NbWGe4 (space group C2/m), (110) surface, 12.4 Å film by DFT-PBEsol -> workfunction 4.85 eV
Sc2Zn (space group Pnma) by DFT (r2SCAN) -> E_f -0.32 eV per atom